{"formula": "amorphous SiO₂ with 4.1 OH/nm²", "case": "reaction O-[C3H9Si]* + TiBr4 → O-TiBr3* + [C3H9Si]Br at a full inhibitor layer of (dimethylamino)trimethylsilane (bound by SiMe3(NMe2) + H* → SiC3H9* + C2H7N; 2.8 per nm²), 1.45 nm² supercell, gas pressure 10 Pa", "xc": "transition-state theory on rev-vdW-DF2//r2SCAN+rVV10", "remark": "not checked against measurements; one patch of a glass that a learned potential made; the slab has a lower form; with estimated vibrations", "Arrhenius activation energy referenced to the adsorbed state at 400 °C [eV]": 1.99, "base-10 logarithm of the unimolecular rate constant from the adsorbed state in s⁻¹ at 400 °C": -2.8, "log10(k_−1/s⁻¹) for the reverse step at 400 °C": 2.9, "log10 of the probability of reaction per gas-surface collision at 400 °C": -17.6}
{"formula": "W (110), bare", "case": "reaction Hf(MeCp)2Me2 → C14H19Hf* + H* (by C-H scission; Hf(MeCp)2Me2 = dimethylbis(methylcyclopentadienyl)hafnium) at a full inhibitor layer of butanethiol (bound by BuSH → C4H9S* + ½ H2; 6.1 per nm²), less one molecule per cell,, 1.48 nm² supercell, gas pressure 10 Pa", "xc": "transition-state theory on r2SCAN+rVV10", "remark": "not checked against measurements; the reference layer relaxed to a lower form; with estimated vibrations", "Arrhenius activation energy referenced to the adsorbed state at 250 °C [eV]": 1.95, "log10 of the first-order pre-exponential factor for reaction of the adsorbed species in s⁻¹ at 250 °C": 11.3, "base-10 logarithm of the unimolecular rate constant from the adsorbed state in s⁻¹ at 250 °C": -7.4, "log10 of the probability of reaction per gas-surface collision at 250 °C": -20.6}
{"formula": "Cu (110), bare", "case": "reaction [C4H9S]* + HfCl4 → Cl* + [C4H9S]HfCl3 at a full inhibitor layer of butanethiol (bound by BuSH → C4H9S* + ½ H2; 5.6 per nm²), 1.08 nm² supercell, gas pressure 10 Pa", "xc": "transition-state theory on rev-vdW-DF2//r2SCAN+rVV10", "remark": "not checked against measurements; from a constrained structure, not a true saddle; the top may be a constrained point on the way into the layer; with estimated vibrations", "Arrhenius activation energy referenced to the adsorbed state at 250 °C [eV]": 1.91, "base-10 logarithm of the unimolecular rate constant from the adsorbed state in s⁻¹ at 250 °C": -6.3, "log10 of the probability of reaction per gas-surface collision at 250 °C": -21.1}
{"formula": "clean (100) surface of TiN", "case": "reaction Ru(tmm)(CO)3 → Ru(tmm)(CO)2* + CO* (Ru(tmm)(CO)3 = tricarbonyl(trimethylenemethane)ruthenium) at a full inhibitor layer of iodoethane (bound by EtI → C2H5* + I*; 1.7 per nm²), 1.78 nm² supercell, gas pressure 10 Pa", "xc": "transition-state theory on rev-vdW-DF2//r2SCAN+rVV10", "remark": "not checked against measurements; an unconfirmed saddle; its electronic state is in doubt; with estimated vibrations", "Arrhenius activation energy referenced to the adsorbed state at 250 °C [eV]": 1.14, "base-10 logarithm of the unimolecular rate constant from the adsorbed state in s⁻¹ at 250 °C": 2.1, "log10 of the gross forward rate per site in s⁻¹ at 250 °C, not corrected for the reverse reaction": -2.7}
{"formula": "amorphous HfO₂ with 6.7 OH/nm²", "case": "reaction O-H* + Hf(NMe2)4 → O-Hf(NMe2)3* + HNMe2 (Hf(NMe2)4 = tetrakis(dimethylamido)hafnium) at a full inhibitor layer of 1-hexyne (bound by BuCCH + OH* → C6H9* + H2O; 5.0 per nm²), less one molecule per cell,, 1.19 nm² supercell, gas pressure 10 Pa", "xc": "transition-state theory on HSE06-D3(BJ)//r2SCAN+rVV10", "remark": "not checked against measurements; a surface atom is drawn up, over an unknown barrier; an unconfirmed saddle; one patch of a glass that a learned potential made; with estimated vibrations", "Arrhenius activation energy referenced to the adsorbed state at 250 °C [eV]": 1.75, "base-10 logarithm of the unimolecular rate constant from the adsorbed state in s⁻¹ at 250 °C": -7.0, "log10(k_−1/s⁻¹) for the reverse step at 250 °C": 7.5, "log10 of the probability of reaction per gas-surface collision at 250 °C": -19.1}
{"formula": "Ru (0001), bare", "case": "reaction HfCp2Me2 → C12H15Hf* + H* (by C-H scission; HfCp2Me2 = bis(cyclopentadienyl)dimethylhafnium) at a full inhibitor layer of (dimethylamino)trimethylsilane (bound by SiMe3(NMe2) → SiC5H14N* + ½ H2; 1.9 per nm²), 1.57 nm² supercell, gas pressure 10 Pa", "xc": "transition-state theory on r2SCAN+rVV10", "remark": "not checked against measurements; the inhibitors move aside, over an unknown barrier; with estimated vibrations", "Arrhenius activation energy referenced to the adsorbed state at 250 °C [eV]": 0.22, "log10 of the first-order pre-exponential factor for reaction of the adsorbed species in s⁻¹ at 250 °C": 10.6, "base-10 logarithm of the unimolecular rate constant from the adsorbed state in s⁻¹ at 250 °C": 8.5, "log10(k_−1/s⁻¹) for the reverse step at 250 °C": 2.8, "log10 of the probability of reaction per gas-surface collision at 250 °C": -4.4}
{"formula": "amorphous Si3N4 with 4.3 NH2 and 4.3 NH per nm², carrying the product of N-H* + Ru(dmpd)2 → N-Ru(dmpd)* + Hdmpd", "case": "reaction Ru(dmpd)* + H2 → RuH(dmpd)* + H* (with that H on an atom that held the fragment), 1.16 nm² supercell, gas pressure 10 Pa", "xc": "transition-state theory on HSE06-D3(BJ)//r2SCAN+rVV10", "remark": "not checked against measurements; its edge-sharing tetrahedra may be unusually reactive; one patch of a glass that a learned potential made; the precursor's own reaction is doubtful; the slab has a lower form", "Arrhenius activation energy referenced to the adsorbed state at 250 °C [eV]": 0.44, "base-10 logarithm of the unimolecular rate constant from the adsorbed state in s⁻¹ at 250 °C": 8.8, "log10(k_−1/s⁻¹) for the reverse step at 250 °C": 7.1, "log10 of the gross forward rate per site in s⁻¹ at 250 °C, not corrected for the reverse reaction": -0.7}